First-principles data

formula & space group & case & method & volume [A^3/atom] \\
\hline
Li2AgAsSeS3 & Cm & +2.4% biaxial strain in the (100) plane & r2SCAN meta-GGA & 22.2 \\